First-principles data

Formula, Space group, System, Theory, Remark, Result
α-cristobalite SiO2(101) with 4.9 single silanols per nm², -, "band of the Si-O stretch of OH bonded to Si (mixed with the motion of the slab's own bonds; bend of OH bonded to Si; the higher in wavenumber of 2 such; 2 modes per cell) at the reacting site before the step O-MoCl4* + N2H4 → O-MoCl3(NHNH2)* + HCl (earlier: MoCl5 binds at O-H and loses Cl as HCl), 1.6 nm² cell", GGA-PBEsol, such values missed their lab check in r2SCAN+rVV10, harmonic wavenumber (intensity-weighted mean) 955 cm-1
wurtzite GaN, P63mc, "Be on Ga's site next to Si on Ga's site, charge 0, Cs symmetry, local vibrational mode: the 2nd highest of 9, mainly a stretch of N-Si", RPBE at r2SCAN's lattice, may lie within the host's longitudinal optical band, harmonic wavenumber 766 cm-1
a-InGaZnO4 (6.9 OH/nm²), -, "band of the bend of OH bonded to Ga and In (mixed with the Si-O stretch of O bonded to Ga and Si; the higher in wavenumber of 2 such; one mode per cell) at the reacting site after the step O-SiH2(NHtBu)* + H2O → O-SiH2(OH)* + tBuNH2 (earlier: SiH2(NHtBu)2 binds at O-H and loses NHtBu as tBuNH2), 1.2 nm² cell", r2SCAN+rVV10, "such values missed their lab check in r2SCAN+rVV10; one small patch, and a learned potential made the glass; the product may have lower forms", harmonic wavenumber 999 cm-1; harmonic wavenumber with D in place of H 747 cm-1
B1 magnesia, -, "nearest-neighbor Ti_Mg–B_Mg pair, charge -1, Cs symmetry, local vibrational mode: the only one, mainly a stretch of O-B", PBEsol at r2SCAN's lattice, "its lab check passed, but had no case like this", harmonic wavenumber 1014 cm-1
hydroxylated hexagonal La2O3(0001) at a coverage of 10.0 OH per nm², -, "band of the O-H stretch of weakly hydrogen-bonded OH bonded to three La (the higher in wavenumber of 2 such; one mode per cell) at the reacting site before the step O-H* + O-HfCl3* → (O)2HfCl2* + HCl (earlier: HfCl4 binds at O-H and loses Cl as HCl), 1.2 nm² cell", rev-vdW-DF2, such values missed their lab check in r2SCAN+rVV10; one of several forms of this termination, harmonic wavenumber 3617 cm-1
wurtzite aluminium nitride, P6_3mc, "nearest-neighbor H_i–Ca_Al pair, charge 0, Cs symmetry, local vibrational mode: the highest of 3, mainly a stretch of N-H", HSE06 at r2SCAN's lattice, -, harmonic wavenumber 3401 cm-1
otherwise clean Si(111)-2×2 with adatoms, -, "band of the Si-Cl stretch of Cl bonded to Si (mixed with the motion of the slab's own bonds; one mode per cell) at the reacting site before the step Cl* + H* → HCl(g) (at an adatom and the nearest rest atom (Si-Cl and Ge-H)), 1.5 nm² cell", GGA-PBEsol, -, harmonic wavenumber 534 cm-1
4H-carborundum, P6_3mc, "nearest-neighbor B_Si–B_Si pair, 4H polytype, charge -1, C1 symmetry, local vibrational mode: the 2nd highest of 5, mostly of atoms other than the defect's B and B, in a phonon gap", r²SCAN, "its lab check passed, but had no case like this", harmonic wavenumber 710 cm-1; harmonic wavenumber (¹⁰B in place of ¹¹B at both of the defect's B) 712 cm-1; harmonic wavenumber (¹³C in place of ¹²C at a C 1.66 Å from the defect's B) 705 cm-1